When tetragonal Pt7Ni5 (#123) is calculated with PBEsol, harmonic, the lowest Γ-point optical phonon frequency (PBEsol, negative if imaginary) is 69 cm^-1, the highest Γ-point phonon frequency without LO-TO splitting (PBEsol) is 250 cm^-1, the lowest phonon frequency at cell-doubling q-points (PBEsol, negative if imaginary) is 39 cm^-1, the largest imaginary phonon frequency from PBEsol (shown as negative, 0 if none) is 0 cm^-1, the upper edge of the PBEsol phonon spectrum is 258 cm^-1 and the average phonon frequency (PBEsol) is 155 cm^-1.

When CsCl-type strontium telluride (#221) is calculated with PBEsol, harmonic, the lowest Γ-point optical phonon frequency (PBEsol, negative if imaginary) is 79 cm^-1, the highest Γ-point phonon frequency without LO-TO splitting (PBEsol) is 79 cm^-1, the lowest phonon frequency at cell-doubling q-points (PBEsol, negative if imaginary) is -53 cm^-1, the largest imaginary phonon frequency from PBEsol (shown as negative, 0 if none) is -53 cm^-1 and the upper edge of the PBEsol phonon spectrum is 150 cm^-1.